## rearranged form of bare monoclinic HfO2(001), then modified (O replaced by 2 Br: 2.8 per nm²), recoil ejection of HfBr2 from the surface, kick along the outward normal to the group HfBr2 as a whole with ligands that it shared with its neighbours, which has 3 Hf-O and 2 Br-Hf bonds to the surface and whose Hf lies 2.47 Å below the highest atom, 1.06 nm² cell at 0 K
r2SCAN molecular dynamics results
remark: not checked against measurements; may be off, as the trajectory didn't conserve energy well; the threshold for a recoil of one of its atoms alone could be quite different
E$_{th}$ (Hf ejected as HfBr$_{2}$O): 11.5 eV

## clean Al(111) surface after addition of 10.9 F/nm², recoil ejection of F from the surface, PKA: outermost F with 1 F–Al bond to the surface, direction: outward normal, cell: 0.83 nm², temperature: 0 K
r2SCAN molecular dynamics results
remark: this method missed its lab check on differences between elements' cohesive energies
threshold energy for recoil ejection: 8.55 eV
threshold recoil energy divided by the unrelaxed removal energy: 1.22